L12 NbRh$_3$, Pt$_{Rh}$, with 16.7% platinum | optPBE-vdW (remark: doubtful: the average over energy may be far from the value at the Fermi level itself, and can even change the other way) | density of electronic states g(E) within roughly 0.4 eV on either side of the Fermi level 0.616 states/eV per atom
FeCoN$_2$ (space group P-4m2) | PET-OMat-S (machine-learned potential) | mixing energy relative to CoN and FeN in the F-43m structure -18.45 meV/atom
ScPd$_3$Au$_3$ (space group R-3) | PBEsol | density of electronic states g(E) within roughly 0.4 eV on either side of the Fermi level 0.491 states/eV per atom | arithmetic mean of the Voigt and Reuss shear moduli 46.77 GPa | polycrystalline Young's modulus (Hill) 128.4 GPa | elastic stiffness c11 249.8 GPa | elastic stiffness c12 140.5 GPa | elastic stiffness c13 119.5 GPa
SbP (space group P-1), neutral P$_{Sb}$, 36-site supercell, μ_P at the P-rich limit | HSE06+D3(BJ) (remark: doubtful: it includes the strain energy of another functional's geometry) | E$_{form}$ 0.37 eV
CuAu-type NiPt, vanadium at the Pt position, 1 out of 16 | r2SCAN (remark: doubtful) | density of electronic states g(E) within roughly 0.4 eV on either side of the Fermi level 1.009 states/eV per atom | DOS spin polarization near E$_F$ -57.66 % | total magnetic moment per cell 16.51 Bohr magnetons | maximum site-projected spin moment 1.540 Bohr magnetons
Heusler TaCo$_2$Al, La$_{Ta}$, 1 out of 8 | rev-vdW-DF2 (remark: doubtful: it includes the strain energy of another functional's geometry) | substitutional energy 1.92 eV
MgInSnBi (space group P4mm), (110) surface, 9.7 Å film | MGGAC (remark: doubtful) | density of electronic states g(E) within roughly 0.2 eV on either side of the Fermi level 0.336 states/eV per atom
ZrAu$_2$Al (space group Fm-3m), Nb$_{Zr}$, 1 out of 8 | HSE06 | density of electronic states g(E) within roughly 0.4 eV on either side of the Fermi level 0.310 states/eV per atom
RuBi$_2$ (space group Pnnm) | r2SCAN | V/N 24.1 Å^3/atom
ordered InP$_{0.5}$Sb$_{0.5}$(1 0 0) slab (space group Ima2), film thickness 10.9 Å | r2SCAN | average nearest-neighbor distance 2.618 Å | slab thickness between the outermost nuclei 9.563 Å | shortest interatomic distance d$_{min}$ 2.513 Å
ordered Hf$_{0.25}$Zr$_{0.75}$Se$_{0.25}$Te$_{1.75}$ (space group Pm), As$_{Te}$ (site 5 of 7), 1 out of 14 | r2SCAN+D3(BJ) | lattice parameter along the a axis 6.816 Å | cell parameter along the b axis 3.936 Å | cell parameter along the c axis 13.28 Å | average nearest-neighbor distance at the 3-coordinate dopant site 2.641 Å | ΔV/V (per-atom volumes) -1.970 %
Ge$_2$SiC (space group R3m), S$_{C}$, with 14.3% sulfur | LDA | density of electronic states g(E) within roughly 0.4 eV on either side of the Fermi level 0.185 states/eV per atom
Ti$_8$CuNi$_2$Pt (space group I4/mmm) | BEEF-vdW | density of electronic states g(E) within roughly 0.4 eV on either side of the Fermi level 0.871 states/eV per atom | mixing energy relative to Ti$_4$NiPt and Ti$_4$CuNi in the P4/mmm structure -4.807 meV/atom
ScHfTe$_4$ (space group P2/m), freestanding sheet, 1-layer | rVV10 | cleavage energy E$_{cl}$ 0.46 J/m^2
Ba$_3$In$_2$Ge$_2$(1 0 0) slab (space group Immm), film thickness 11.2 Å | PBEsol | surface formation energy 0.77 J/m^2
ordered Ga$_{0.5}$Al$_{0.5}$As$_{0.25}$Sb$_{0.75}$ (space group Pm), Pb$_{Ga}$ (site 4 of 4), 1 out of 8 | r2SCAN (remark: doubtful) | substitutional energy 1.34 eV